{"formula": "Ca3LaAl8", "sg": "No. 160", "case": "v_{Al}^0 center (site 4 of 4), 48-atom supercell", "xc": "HSE12s", "D(E) averaged from about 0.4 eV below to about 0.4 eV above E_F [states/eV per atom]": 0.434}
{"formula": "Nb5W4(1 0 0)", "sg": "No. 139", "case": "9.7 Å thin film", "xc": "vdW-DF3-opt1", "workfunction [eV]": 4.24}